Calculated properties

- thermal ALD of Rh on Rh(111) from [RhCl(CO)2]2, then O2, then NH3, doses: 10 Pa for 2 s then 100 Pa for 10 s then 100 Pa for 10 s, with 5 s purges: a mean-field microkinetic model on RPBE//rev-vdW-DF2 (worse than guessing on published processes) (remark: this model missed its lab check; the model has no sink for the precursor's carbon, so any that stays limits growth; no growth of Rh, with solid RhO2 favoured; that may be false, as this functional puts deposition too far uphill) net Rh growth per cycle (200 °C) 0.00 atoms/nm²